DFT results

The C–vacancy pair (VGe–CGe) in α-Ge (at the measured lattice, charge -3, spin 1/2, about Cs symmetry, nucleus: Ge with 4 Ge at 2.45 Å, 6.43 Å from the atom with the most spin, mean of 3 alike) was studied in r2SCAN on HSE06 geometries (remark: the isotropic part lacks core polarization), where its isotropic component of the germanium-73 hyperfine tensor equals -2.05 MHz and its uniaxial part (A∥ − A<sub>iso</sub>)/2 of the Ge-73 hyperfine tensor equals -0.63 MHz.